Simulation summary

Within DFT-r2SCAN, Zn2OTe (I-42d) is found to have a density of 6.16 g/cm³, an energy above competing phases of 190 meV/atom and a cohesive energy of 2.93 eV/atom.

Within DFT-r2SCAN, Pd21Pb2P6 (Fm-3m) is found to have a density of 10.60 g/cm³, an energy above competing phases of -19 meV/atom, a cohesive energy of 4.36 eV/atom and a states at Fermi level of 0.22 per eV per atom.

tetragonal AgAl5Te8 (No. 111) was studied in r2SCAN+rVV10, where its density equals 4.81 g/cm³, its energy above competing phases equals 9 meV/atom and its cohesive energy equals 3.46 eV/atom.

Within DFT-r2SCAN, CsCl-type YRh is found to have a density of 7.98 g/cm³, an energy above competing phases of -81 meV/atom, a cohesive energy of 5.65 eV/atom and a states at Fermi level of 0.43 per eV per atom.

orthorhombic MgSnN2 (No. 33) was studied in DFT-r2SCAN, where its density equals 5.11 g/cm³, its energy above competing phases equals -108 meV/atom and its cohesive energy equals 4.12 eV/atom.

monoclinic Sc2O2(SO3) (No. 14) was studied in DFT-r2SCAN, where its density equals 3.22 g/cm³, its energy above competing phases equals 55 meV/atom and its cohesive energy equals 6.03 eV/atom.

Within DFT-r2SCAN, LaPt2Al (Pnma) is found to have a density of 11.11 g/cm³, an energy above competing phases of -19 meV/atom, a cohesive energy of 5.95 eV/atom and a states at Fermi level of 0.57 per eV per atom.

monoclinic Zr2TiTe4 (No. 12) was studied in r2SCAN+rVV10, where its density equals 6.66 g/cm³, its energy above competing phases equals -1 meV/atom, its cohesive energy equals 4.86 eV/atom and its states at Fermi level equals 0.51 per eV per atom.

Within DFT-r2SCAN, monoclinic La3Mg7Ga4 (No. 12) is found to have a density of 4.31 g/cm³, an energy above competing phases of 18 meV/atom, a cohesive energy of 2.92 eV/atom and a states at Fermi level of 0.41 per eV per atom.

Within DFT-r2SCAN, trigonal Rb2IrF6 (No. 164) is found to have a density of 5.42 g/cm³, an energy above competing phases of -96 meV/atom and a cohesive energy of 3.98 eV/atom.

tetragonal MgTa2Pd9 (No. 139) was studied in DFT-r2SCAN, where its density equals 12.17 g/cm³, its energy above competing phases equals 51 meV/atom, its cohesive energy equals 5.03 eV/atom and its states at Fermi level equals 0.25 per eV per atom.

Within r2SCAN+rVV10, orthorhombic Li8BiSb2 (No. 71) is found to have a density of 4.01 g/cm³, an energy above competing phases of 30 meV/atom, a cohesive energy of 2.57 eV/atom and a states at Fermi level of 0.30 per eV per atom.

Within DFT-r2SCAN, TiFePt2 (P4/mmm) is found to have a density of 14.28 g/cm³, an energy above competing phases of 14 meV/atom, a cohesive energy of 5.94 eV/atom and a states at Fermi level of 0.37 per eV per atom.

Within DFT-PBEsol, hexagonal Ti6ZnSn (No. 187) is found to have a density of 5.90 g/cm³, an energy above competing phases of 23 meV/atom and a states at Fermi level of 0.59 per eV per atom.

Within r2SCAN+rVV10, orthorhombic Al5Sb3Te3 (No. 25) is found to have a density of 4.35 g/cm³, an energy above competing phases of 7 meV/atom and a cohesive energy of 3.50 eV/atom.

Within DFT-r2SCAN, Zn2SiO4 (I-42d) is found to have a density of 4.67 g/cm³, an energy above competing phases of 16 meV/atom and a cohesive energy of 4.96 eV/atom. Measurements on Zn2SiO4 (willemite, R-3) find a density of 4 g/cm³ (specific gravity).